Simulation summary

With r2SCAN+rVV10, we obtain for the reaction AsH3(g) → AsH2* + H* (dissociative adsorption; AsH2 goes to the Ga atom and H to the As atom) at two bonded surface atoms (bare Ga and bare As) on pristine GaAs(110) surface with −3.0% strain applied in the surface plane (1.27 nm² cell) a Bader charge of the reacting Ga atom at the transition state of 0.74 e and a Bader charge of the reacting H atom at the transition state of -0.15 e.